Calculated properties

rearranged form of bare C54-TiSi2(001), after adsorbing 23.0 H per nm², 1.57 nm² surface cell by r²SCAN+rVV10 (remark: a rebuilt layer, which a real surface needn't reach) → mean QTAIM (Bader) atomic charge in the starting surface, surface Ti subsequently bonded to 1 added H 1.26 e, final-state mean Bader charge of surface titanium bonded to 1 added H 1.31 e, mean bond length before surface modification of the Ti–Si and Ti–Ti backbonds that stay unbroken (surface Ti that binds 1 of the added H atoms) 2.690 Å, average bond length d<sub>avg</sub> of unbroken back bonds to Si and Ti (modified surface, surface Ti bonded to 1 added H) 2.712 Å
clean molybdenum (110) surface, reaction MoOF4 → MoOF3* + F* at a full inhibitor layer of aniline (bound by aniline → C6H6N* + ½ H2; 2.6 per nm²), less one molecule per cell,, A = 1.54 nm², P = 10 Pa by transition-state theory on optB88-vdW//r²SCAN+rVV10 (remark: not checked against measurements; from a constrained structure, not a true saddle; its electronic state is in doubt; the product can fall back, so it assumes a further step that takes 1 s; with estimated vibrations) → log10(r<sub>net</sub> / s⁻¹) per site at 250 °C, competing reactions neglected 1.7, log10(r<sub>net</sub> / s⁻¹) per site at 400 °C, competing reactions neglected 1.3, log10(r<sub>net</sub> / s⁻¹) per site at 550 °C, competing reactions neglected 1.1
Pb2ZrTiO6 in R3m, interstitial Zn by r²SCAN with HSE06 band edges + a polaron self-interaction correction (remark: a lower state may be missing; a charge may not be stable; the host's gap is unsure) → (2+/+) charge transition level above the VBM 3.33 eV, (2+/+) charge transition level below the CBM 0.55 eV, (+/0) charge transition level above the VBM 3.43 eV, (+/0) charge transition level below the CBM 0.45 eV
Hf(OH)<sub>3</sub>-NH<sub>2</sub> + H<sub>2</sub>O<sub>2</sub> reaction (aq, Hf–N cleavage, O–O retained, cluster model of oxidized Hf nitride surface), 3 additional explicit waters, etchant concentration 1 mol/L, via initial coordination of the entering group to the metal by LC-ωPBE-D3(BJ)/SMD//B3LYP-D4 (remark: this method missed its lab check; the change with temperature is unreliable; the metal has fewer neighbors than in many solids, so may react far more easily than its film; the metal may hold too few waters; ωB97M-V's barriers on metals are below measured ones) → base-10 logarithm of the per-bond Eyring rate in s⁻¹ at 80 °C and an etchant concentration of 1 mol L⁻¹ 4.8
NiZnSb in F-43m, r2SCAN structure by r²SCAN with spin–orbit coupling → product of bulk resistivity and electron mean free path, ρ₀λ, for constant mean free path 10.0 ×10⁻¹⁶ Ω m²
hydroxylated monoclinic ZrO<sub>2</sub>(-111) with 4.5 bridging OH nm⁻², reaction [C4H8O]H* + HfCl4 → [C4H8O]HfCl3* + HCl at a full inhibitor layer of butanal (bound by butanal + H* → C4H9O*; 3.0 per nm²), less one molecule per cell,, A = 1.33 nm², P = 10 Pa by transition-state theory on r²SCAN+rVV10 (remark: not checked against measurements; an unconfirmed saddle; with estimated vibrations) → log10(ν / s⁻¹) of the reaction out of the adsorbed state at 250 °C 13.1, log10(k/s⁻¹) from the adsorbed state at 250 °C -10.1
gaseous W(OMe)3, name: trimethoxotungsten by r²SCAN-D4//ωB97X-D3(BJ) (remark: not checked against measurements) → vertical IP 6.02 eV, adiabatic ionisation energy 5.38 eV, EA_adiab 0.28 eV, anion vertical detachment energy 0.52 eV
the gas-phase ion-pair formation e⁻ + MoCl4(PMe3) → MoCl4⁻ + PMe3⁺ + e⁻ by ωB97M-V//ωB97X-D3(BJ) (remark: not checked against measurements) → thermochemical reaction threshold ΔE(0 K) 6.30 eV
isolated Al⁰–Ga⁰ atom pair, vs. E<sub>cm</sub>, classical scattering on the repulsive part of V(r), lowest state found by scalar-relativistic MP2 (remark: not checked against measurements) → transport cross-section σ<sub>tr</sub> at E = 100 eV 3.02 Å², transport cross-section σ<sub>tr</sub> at E = 300 eV 1.78 Å², transport cross-section σ<sub>tr</sub> at E = 1000 eV 0.884 Å², transport cross-section σ<sub>tr</sub> at E = 3000 eV 0.407 Å²
isolated La⁰–Ir⁰ atom pair, lowest state found, a positive value means Ir is the positive end of the dipole by scalar-relativistic r²SCAN → dipole at 0.9 Å internuclear separation 2.06 D, dipole at 1 Å internuclear separation -1.53 D, dipole at 1.1 Å internuclear separation -3.78 D, dipole at 1.2 Å internuclear separation -4.90 D, dipole at 1.3 Å internuclear separation -5.44 D, dipole at 1.4 Å internuclear separation -5.66 D
Cu<sub>2</sub>O(100) slab with 5.6 bridge-bonded OH per nm² (native Cu oxide model), MoCl5 adsorbed on a full inhibitor layer of bis(dimethylamino)dimethylsilane (bound by SiMe2(NMe2)2 + H* → SiC4H12N* + C2H7N; 1.4 per nm²), less one molecule per cell,, 1.43 nm² supercell by HSE06-D3(BJ)//r²SCAN+rVV10 (remark: not checked against measurements; its electronic state is in doubt) → E<sub>ads</sub> of the molecule (negative = bound) -2.88 eV
reaction Ir(hfac)(CO)2* + O* → Ir(CF3C(O)CC(CF3)O)(CO)2* + OH* on Ir(111), hfac: hexafluoroacetylacetonate by harmonic transition-state theory on RPBE//rev-vdW-DF2 → log10(k<sub>f</sub>/s⁻¹) at 200 °C, per site at unit coverages -2.6, log10(k<sub>f</sub>/s⁻¹) at 300 °C, per site at unit coverages 0.2, log10(k<sub>f</sub>/s⁻¹) at 400 °C, per site at unit coverages 2.2, log10 of the reverse rate coefficient in s⁻¹ per surface site at 300 °C, for unit coverages of the reacting species 0.2
Rh(CH<sub>2</sub>CHCH<sub>2</sub>)* → Rh* + CH<sub>2</sub>CHCH<sub>2</sub>* on Rh(111) with 11.9 preadsorbed O atoms per nm², surface cell area 1.01 nm² by optB88-vdW//rev-vdW-DF2 (remark: the same calculation in rev-vdW-DF2 missed its lab check on clean surfaces' barriers; the layer rearranges into a higher form than its reference, and a lower one may exist; the barrier may be too high, as the path starts above the reactants' lowest state) → forward activation barrier from the adsorbed reactant 2.20 eV, reverse activation barrier from the separately adsorbed products 1.45 eV
gaseous RuCl2(OH)⁺, triplet, cation of: dichloro(hydroxo)ruthenium by PBE0-D3(BJ)//ωB97X-D3(BJ) (remark: the singlet is spin-contaminated, so the true gap is probably about twice this) → electronic energy of the singlet state with respect to the triplet state 0.30 eV
coherently strained Ag on Au(110) by rev-vdW-DF2 (remark: the same calculation in r2SCAN+rVV10 missed its lab check on wetting) → layer 1 addition energy per atom, relative to the equilibrium bulk metal (negative: wets) -0.13 eV, formation energy per atom of monolayer 2 relative to the unstrained bulk metal 0.03 eV, formation energy per atom of monolayer 3 relative to the unstrained bulk metal -0.04 eV, surface energy change Δγ at 1 ML, with the film metal referenced to its bulk -0.18 J m-2, mean adatom binding energy in the first ML, gas-phase atom reference (positive = bound) 2.90 eV, energy per film atom to move the first monolayer from on top of the substrate to just below its top layer -0.01 eV
Si dangling bond (backed by three O) with added O near the interface of SiO2 on Si(001), in the amorphous SiO<sub>2</sub>, 3.1 Å away from interface 1 by DFT (r2SCAN) (remark: one site in one model; shallow levels aren't counted; a lower structure may be missing; the defect moves or rebonds away from this site) → defect charge stable across the Si bandgap -1 e
surface reaction SiCl* + H* → HCl* + Si* on the Si-terminated Mo<sub>5</sub>Si<sub>3</sub>(110) surface by harmonic transition-state theory on rev-vdW-DF2 (remark: this method missed its lab check on barriers) → log10(k<sub>f</sub>/s⁻¹) at 200 °C, per site at unit coverages -7.0, log10(k<sub>f</sub>/s⁻¹) at 300 °C, per site at unit coverages -3.4, log10(k<sub>f</sub>/s⁻¹) at 400 °C, per site at unit coverages -0.8, log10 of the reverse rate coefficient in s⁻¹ per surface site at 300 °C, for unit coverages of the reacting species 10.6
amorphous HfO<sub>2</sub>/amorphous SiO<sub>2</sub> stack sandwiched between TiN(001) electrodes with 1.7 additional oxygen atoms/nm², interstitial O (2.0 Å into the amorphous HfO2 from the electrode's outer plane; nearest its centre are O at 0.0 Å, Ti at 2.0 Å and Hf at 2.1 Å) in a stack by PBEsol on r²SCAN geometries (remark: atoms' shifts narrowly missed their lab check; one small model of the interface; includes a wider rearrangement of the stack; atoms move off their sites) → defect-induced initial-state N 1s core-level shift for one atom 3.2 Å from the defect center -0.06 eV, defect-induced initial-state Ti 2p core-level shift for one atom 3.4 Å from the defect center 0.05 eV, defect-induced initial-state O 1s core-level shift for one atom 3.4 Å from the defect center -0.12 eV, defect-induced initial-state Ti 2p core-level shift for one atom 3.5 Å from the defect center 0.03 eV
amorphous SiO<sub>2</sub> surface with an OH density of 4.1 nm⁻², reaction O-H* + Ru(tmm)(CO)3 → O-Ru(CO)3(tmm·H)* (Ru(tmm)(CO)3 = tricarbonyl(trimethylenemethane)ruthenium) at a full inhibitor layer of trimethoxy(phenyl)silane (bound by SiPh(OMe)3 + H* → SiC8H11O2* + CH4O; 2.1 per nm²), less one molecule per cell,, 1.45 nm² supercell by HSE06-D3(BJ)//r²SCAN+rVV10 (remark: not checked against measurements; from a constrained structure, not a true saddle; one patch of a glass that a learned potential made; the reference layer relaxed to a lower form; the slab has a lower form) → E<sub>TS</sub> relative to the separated reactants 0.90 eV, E<sub>TS</sub> − E<sub>IS</sub>, with the adsorbed state as initial state (IS) 1.73 eV, ΔE<sub>TS</sub>, inhibited minus uninhibited surface, each at its best site 0.78 eV
the reaction SiCl2N(C(CH3)(NCH3))(CH3)* → Me-amd* + SiCl2* on Ni/Si-terminated NiSi(010) (axes b < a < c), Me-amd: N,N'-dimethylacetamidinate by optB88-vdW//rev-vdW-DF2 (remark: the same calculation in rev-vdW-DF2 missed its lab check) → forward activation barrier from the adsorbed reactant 0.39 eV
clean TiN(100) slab, C atom (bonded to H, 2 C and Ru; one of 4 alike) of intact adsorbed tricarbonyl(1,3-cyclohexadiene)ruthenium, θ = 0.86 nm⁻² by r²SCAN ΔSCF on r²SCAN+rVV10 geometries (remark: its lab check passed, but had no case like this; the hole is probably overscreened in this small cell; a charge-transfer final state, so the main line may lie higher) → Fermi-referenced C 1s XPS binding energy calibrated to a single measured peak 284.72 eV
gas-phase dissociative electron attachment e⁻ + RuMe(CO) → Ru(CO) + CH3⁻ by PBE0-D3(BJ)//ωB97X-D3(BJ) (remark: not checked against measurements) → thermochemical reaction threshold ΔE(0 K) 2.35 eV
amorphous indium gallium zinc oxide with an atomic ratio of In:Ga:Zn = 2:1:2, O atom (bonded to 1 In and 2 Ga; 3.26 Å from the defect) at an O vacancy holding two H (charge +2; as one H on metal and a hydroxyl; the missing O was bonded to 2 In, 1 Ga and 1 Zn; nearest metals Zn at 1.9 Å, In at 2.2 Å, Ga at 2.4 Å, In at 2.6 Å and Zn at 3.2 Å) by LAK on r²SCAN geometries (remark: such values missed their lab check; a learned potential made the glass) → electric quadrupole coupling constant C_Q of the O-17 nucleus -2.74 MHz
non-crystalline In-Zn oxide of metal composition In:Zn = 1:2, O atom (bonded to 2 In and 2 Zn; 2.87 Å from the defect) at an O vacancy holding two H (charge 0; as two H on metals; the missing O was bonded to 4 In; nearest metals In at 2.3 Å, In at 2.6 Å, In at 2.6 Å, In at 2.8 Å and Zn at 3.0 Å) by HSE06 on r²SCAN geometries (remark: such values missed their lab check; a learned potential made the glass; the sign means little, as η is near 1) → electric quadrupole coupling constant C_Q of the O-17 nucleus -2.75 MHz
gas-phase reaction GaF2(OH) → GaF(OH) + F by a collision-limit estimate on PBE0-D3(BJ) (remark: not checked against measurements) → upper-bound log10 k(p→∞) at 200 °C, with k in s⁻¹ -37.3, upper-bound log10 k(p→∞) at 300 °C, with k in s⁻¹ -27.8, upper-bound log10 k(p→∞) at 400 °C, with k in s⁻¹ -21.2
Sc vacancy on Al-terminated L12 Al3Sc(110), ideal surface with the energetically preferred termination by DFT-PBEsol (remark: the same calculation in r2SCAN missed its lab check on pure metals' adatoms; a lower path may exist) → E<sub>m</sub> (∥ [001]) 2.01 eV, sum of formation and migration energies for diffusion along [001], stoichiometric composition at 300 °C 3.15 eV
PH<sub>2</sub>(ads) → PH(ads) + H(ads) on the Co(0001) surface by harmonic transition-state theory on RPBE//rev-vdW-DF2 (remark: the saddle is mainly another motion than the bond's breaking) → log10 of the forward rate coefficient in s⁻¹ at 200 °C 11.3, log10 of the forward rate coefficient in s⁻¹ at 300 °C 11.6, log10 of the forward rate coefficient in s⁻¹ at 400 °C 11.8, log10 of the reverse rate coefficient in s⁻¹ per surface site at 300 °C, for unit coverages of the reacting species 8.2
the gas-phase reaction TiCp2(OMe)2 → TiCp2(OMe) + OMe by a collision-limit estimate on CCSD(T)//PBE0-D3(BJ) (remark: not checked against measurements) → upper-bound log10 k(p→∞) at 200 °C, with k in s⁻¹ -13.3, upper-bound log10 k(p→∞) at 300 °C, with k in s⁻¹ -7.6, upper-bound log10 k(p→∞) at 400 °C, with k in s⁻¹ -3.6
one Al atom on suspended single-layer 1H-MoSe<sub>2</sub> with one O substituting for Se on the upper side, as adsorbed, incident from above by r²SCAN+rVV10 (remark: this method missed its lab check) → signed height from the midplane of the layer, positive above 2.83 Å
single Ru atom on freestanding pristine monolayer GaSe by rev-vdW-DF2 on r²SCAN+rVV10 geometries (remark: not checked against measurements; a trap on the path costs more to leave) → through-plane migration barrier across the sheet from the landing site 0.19 eV
4H-CSi, Mo-on-Si substitution, 4H, Si(k) site, q = +2, free-carrier scattering neglected, directionally averaged by PBEsol (partly with r²SCAN force constants) + T-matrix and Boltzmann transport (remark: the same calculation in r2SCAN missed its lab check on dopants that give free carriers; the defect's scattering is probably a little low; from a small supercell, whose images affect the defect strongly) → 300 K lattice thermal conductivity at a defect density of 1E17 cm-3 422 W/m-K, 300 K lattice thermal conductivity at a defect density of 1E18 cm-3 396 W/m-K, phonon contribution to the thermal conductivity at room temperature with 1 × 10¹⁹ defects per cm³ 300 W/m-K, κ<sub>latt</sub>(300 K) at a defect concentration of 1×10²⁰ cm⁻³ 155 W/m-K
Ru_Mo-V_S defect pair in a free-standing 2H-MoS<sub>2</sub> monolayer by r²SCAN+rVV10 (remark: not checked against measurements) → formation energy when neutral (from hcp Ru, bcc Mo and α-S) 4.35 eV